Simulation summary

[HSE] BaCa2Sn3Te3O18 in P312: theoretical lowest direct bandgap = 4.75 eV
[phonons alone in r2SCAN, at 300 K] Sc4Zr2Si3B3Se3 in P-62m, spin-orbit: if heavy: phonon contribution to the electrical resistivity at 300 K at the r2SCAN level, with any spin-orbit coupling (SOC) correction included = 19.65 micro-ohm cm, electron MFP at 300 K (r²SCAN, incl. SOC correction if any) = 20.1 nm
[HSE] sodium platinum aluminum oxide NaPtAlO₄ in Imma: theoretical lowest direct bandgap = 3.69 eV
[r²SCAN] AgO₇Si₂Ta in P4bm: density = 5.04 g/cm³, energy relative to the most stable decomposition products = 25 meV atom⁻¹, energy of cohesion = 6.28 eV atom⁻¹
[r2SCAN+rVV10] Nb4PTe4 in Pbam: density = 6.46 g/cm³, energy relative to the most stable decomposition products = -36 meV atom⁻¹, energy of cohesion = 5.24 eV atom⁻¹, density of states at the Fermi energy = 0.30 per eV per atom
[r2SCAN+rVV10] Fe2AlGe2 in P3m1: bulk modulus B0 = 104 GPa
[r2SCAN, from the Fermi surface] N₄SiTa₃ in Pm3̄m: average plasma frequency ωp = 8.95 eV
[r²SCAN] AgCs₂SbTe₄ in Fddd: bulk modulus B0 = 9 GPa
[Boltzmann equation in PET-MAD, on a structure that the potential relaxed and DFT didn't] AlBeNO₃Si in R3̄, temperature: 300, grain: 20: directionally averaged lattice contribution to the thermal conductivity at 300 K (MLFF + BTE) = 28.87 W/(m K), κph at 300 K along the most thermally conductive direction, from the BTE using a machine learning potential (MLP) = 38.06 W/(m K), Boltzmann-transport lattice thermal conductivity κl along the poorest-conducting direction at 300 K from a machine-learned force field = 24.27 W/(m K), ratio of largest to smallest principal lattice thermal conductivity at 300 K from the phonon Boltzmann equation with a machine-learnt potential = 1.57, average isotopically pure lattice thermal conductivity at 300 K (BTE, machine-learning potential) = 28.97 W/(m K), MLIP-predicted mean relative line width of the phonon modes at 300 K from the Peierls-Boltzmann equation = 0.50 %
[r2SCAN+rVV10] HgAsO3 in P-31m: total magnetic moment per atom = 0.00 μB per atom
[r²SCAN] Sc2GaS4 in R-3m, (02-27) surface: surface energy σ = 0.42 J m⁻²
[r2SCAN+rVV10] lead bismuth selenide Pb₁₂Bi₂Se₁₅ in I4/m, (001) slab: surface energy σ = 0.39 J m⁻²